Compound	Space group	System	Theory	σ$_{true}$ at 15% tensile strain [GPa]	σ$_{true}$ at 16.7% tensile strain [GPa]	σ$_{true}$ at 17.5% tensile strain [GPa]	σ$_{true}$ at 18.8% tensile strain [GPa]	σ$_{true}$ at 20% tensile strain [GPa]
InP	P6$_3$mc, No. 186	hexagonal wurtzite, tensile loading parallel to [0001], cell otherwise free to deform	GGA-PBEsol	12.4	12.6	12.5	12.3	11.8